{"compound": "4H-SiC", "system": "Si_{C}–Mg_{Si} center, 4H, q = -1, point group C3v", "method": "PBEsol at r²SCAN's lattice", "average Mg–C bond length over 3 bonds to the defect Mg [Å]": 2.036}